Computed values

With r2SCAN+rVV10, we obtain for Cs4HgCdSn2 [P-1] a formation energy of -0.28 eV/atom. With DFT-r2SCAN, we obtain for Ag2Al7 [P-31m] a formation energy of 0.01 eV/atom.